Calculated properties

Sr2ZrNbO6 (space group Fm-3m)
functional: vdW-DF
remark: doubtful: it includes the strain energy of another functional's geometry
mixing energy relative to SrNbO3 and SrZrO3 in the Pm-3m structure: 19.33 meV/atom